Computed values

When the bismuth manganese iron oxide Bi4MnFe3O12 (P1) is calculated with spin-polarised G₀W₀@HSE06, the energy of the lowest unoccupied d state relative to the CBM (G0W0 on HSE06) is 0.00 eV.

We ran DFT (r2SCAN) on Na2Pb2Ge2O7 (P-3) and found that its modulus of rigidity is 27 GPa and its modulus of elasticity in tension is 69 GPa.

We ran DFT (r2SCAN) on the iron chromium oxide FeCrO3 (R3c) and found that its average volume per atom is 10 Å³/atom.

When Na2Al2TeS3 (C2) is calculated with hybrid DFT (HSE06), the theoretical E_gap is 4.0 eV.